With r2SCAN+rVV10, we obtain for rhombohedral NiTiN2 (R-3m, no. 166) a total magnetic moment per atom of 0.00 μ_B/atom.
With DFT (r2SCAN), we obtain for NaInF4 (P2/c) a calculated band gap E_g of 5.28 eV.
Calculations on LuOs2Si (R-3m) with DFT (PBE) yield a total magnetic moment per atom of 0.00 μ_B/atom.
With DFT (r2SCAN), we obtain for orthorhombic Sr2GaOsO6 (Cmmm, no. 65) a theoretical density of 7.34 g/cm³, a formation energy ΔE_cp relative to the most competing phases of 13 meV per atom and a cohesive energy (E_coh) of 5.44 eV atom⁻¹.